HSE06 gives Rh2Ag [P-3m1] an electronic density of states near the Fermi level (within about 0.4 eV) of 0.732 states/eV per atom, a Hill shear modulus of 80.90 GPa, an isotropic Young's modulus in the Voigt–Reuss–Hill (VRH) scheme of 211.8 GPa, an elastic stiffness coefficient c11 of 350.6 GPa, an elastic stiffness coefficient c12 of 122.0 GPa and an elastic stiffness coefficient c13 of 107.1 GPa.
PBEsol gives NiRu [P4/nmm, tetragonal] an electronic density of states near the Fermi level (within about 0.4 eV) of 1.327 states/eV per atom.
r²SCAN predicts that Pd3Se [Cmcm] has an electronic density of states near the Fermi level (within about 0.4 eV) of 0.511 states/eV per atom.
r²SCAN gives Ba2CuO3 [Immm, orthorhombic] an electronic density of states near the Fermi level (within about 0.4 eV) of 0.121 states/eV per atom.
MS2 predicts that fluorite-type copper dialuminide [Fm-3m, cubic] has an electronic density of states near the Fermi level (within about 0.4 eV) of 0.276 states/eV per atom.
rMS-RPBEl predicts that TaTiSi [P4/mbm] (1 + 1 superlattice) has an electronic density of states near the Fermi level (within about 0.4 eV) of 0.602 states/eV per atom.
r²SCAN gives CoNbTa [P4/mbm, tetragonal] ((1,1) superlattice) an electronic density of states near the Fermi level (within about 0.4 eV) of 0.894 states/eV per atom.
MVS predicts that CoCrTi2 [P4/mmm, tetragonal] has an electronic density of states near the Fermi level (within about 0.4 eV) of 0.901 states/eV per atom.
r²SCAN predicts that AgAl2LaPt2 [P-3m1, trigonal] has an electronic density of states near the Fermi level (within about 0.4 eV) of 0.445 states/eV per atom.
SOGGA11 predicts that Pd2AgHg [P4/mmm] has an electronic density of states near the Fermi level (within about 0.4 eV) of 0.280 states/eV per atom.
r²SCAN gives Pd2Pt2V [P4/m, tetragonal] ((1,1) superlattice) an electronic density of states near the Fermi level (within about 0.4 eV) of 1.052 states/eV per atom.
PBEsol gives Co4Rh [I4/m] an electronic density of states near the Fermi level (within about 0.4 eV) of 1.333 states/eV per atom, a spin polarisation near the Fermi level of -37.31 % and a maximum atom-resolved spin moment of 1.706 μ_B.
LDA (VWN) predicts that NbS4Ta [P-3m1, trigonal] ((1,1) superlattice) has an electronic density of states near the Fermi level (within about 0.4 eV) of 0.501 states/eV per atom.
HSE06 gives V2B3 [Cmcm] an electronic density of states near the Fermi level (within about 0.4 eV) of 0.300 states/eV per atom.
LDA predicts that Ag4AuPt [P-3m1, trigonal] ((3,3) superlattice) has an electronic density of states near the Fermi level (within about 0.4 eV) of 0.324 states/eV per atom.
rev-vdW-DF2 gives silver tetrafluoroaurate (AgAuF4) [Pmmn, orthorhombic] ((2,2) superlattice) an electronic density of states near the Fermi level (within about 0.4 eV) of 0.489 states/eV per atom.
r²SCAN gives Ge2HfNi2V [Pmm2, orthorhombic] ((2,2) superlattice) an electronic density of states near the Fermi level (within about 0.4 eV) of 0.702 states/eV per atom, a spin polarisation near the Fermi level of 26.19 % and a maximum atom-resolved spin moment of 1.833 μ_B.
TPSS gives anti-CdI2-type dititanium monoxide an electronic density of states near the Fermi level (within about 0.4 eV) of 0.410 states/eV per atom.
HSE06 predicts that AgIn [Pnma, orthorhombic] has an electronic density of states near the Fermi level (within about 0.4 eV) of 0.284 states/eV per atom.
SCAN predicts that Pd2ZnZr [P63/mmc, hexagonal] has an electronic density of states near the Fermi level (within about 0.4 eV) of 0.515 states/eV per atom.
r2SCAN+SOC predicts that CuFe3Ir4 [P4/mmm, tetragonal] (remark: not the ground state) has an electronic density of states near the Fermi level (within about 0.4 eV) of 1.020 states/eV per atom, a maximum atom-resolved spin moment of 3.138 μ_B and a magnitude of the largest atomic orbital magnetic moment of 0.110 μ_B.
r²SCAN gives FeNi4 [I4/m] an electronic density of states near the Fermi level (within about 0.4 eV) of 0.935 states/eV per atom, a spin polarisation near the Fermi level of -70.22 % and a maximum atom-resolved spin moment of 3.040 μ_B.
MS2 predicts that GaIr2Sn [P-6m2, hexagonal] has an electronic density of states near the Fermi level (within about 0.4 eV) of 0.462 states/eV per atom.
PBEsol gives AlCuPd2 [Pmma, orthorhombic] ((4,4) superlattice) an electronic density of states near the Fermi level (within about 0.4 eV) of 0.374 states/eV per atom.